Compound	Space group	Functional	Formation energy [eV/atom]
cubic MgHf₃C	Pm3̄m	MS-PBEl	-0.32